DFT results

formula & case & functional & remark & result \\
\hline
hydroxylated m-HfO2(-111) with terminal and bridging OH coverages of 2.3 and 2.3 nm⁻² & S atom (in CH3O3S; bonded to 3 O and C) of reacted MeSO3H (split into CH3O3S (on Hf) and H (on O)), θ = 0.76 nm⁻² & PBEsol ΔSCF on r2SCAN+rVV10 geometries & its lab check passed, but had no case like this; other products may be lower & S 2p3/2 XPS peak position on a binding-energy scale zeroed at the adsorbate-free surface's vacuum level and calibrated with one measured line 173.04 eV \\
Σ3 (110)/(114)[1-10] asymmetric tilt grain boundary in L12 Al3Sc & - & r²SCAN & not checked against measurements; a lower structure may exist & grain-boundary energy γ_GB 0.675 J m⁻²; area-normalized excess volume 0.31 angstrom \\